[r²SCAN] Co3Pd [Pm-3m]: lattice constant a = 3.636 Å, density ρ = 9.787 g cm⁻³, average nearest-neighbor distance = 2.571 Å, minimum interatomic distance = 2.571 Å
[DFT-LDA] CdI2 [P-3m1], sheet, 3 layers: valence band maximum below the vacuum level = 6.53 eV